First-principles data

Q: What does r2SCAN with half a core hole give for an O atom (neighbours In at 2.08 Å (which has 5 O), In at 2.10 Å (4 O), In at 2.17 Å (6 O); 2.85 Å from the defect) at an O vacancy (charge 0; the missing O was bonded to 1 In, 1 Ga and 2 Zn; nearest metals Ga at 1.7 Å, Zn at 1.7 Å, In at 2.6 Å, Zn at 2.8 Å and Ga at 3.7 Å) in amorphous InGaZnO4 (cooled at 3 K/ps) (remark: such values missed their lab check; a learned potential made the glass)?
A: The E_onset(with defect) − E_onset(without defect) for the same atom's O K-edge absorption is -1.18 eV and the O K-edge absorption centroid shift relative to the same atom without the defect is -0.12 eV.

Q: What does LAK with a full core hole on r2SCAN geometries give for an O atom (of a hydroxyl; neighbours Ga at 2.00 Å (which has 5 O), In at 2.19 Å (5 O), In at 2.40 Å (6 O); H at 0.986 Å; 0.99 Å from the defect) at interstitial H (charge +1; as a hydroxyl; nearest metals Ga at 2.5 Å, In at 2.6 Å, Ga at 2.6 Å, In at 2.7 Å and In at 2.9 Å) in amorphous InGaO_x (In/Ga = 1/2) (remark: such values missed their lab check; a learned potential made the glass)?
A: The E_onset(with defect) − E_onset(without defect) for the same atom's O K-edge absorption is 2.01 eV and the O K-edge absorption centroid shift relative to the same atom without the defect is 0.82 eV.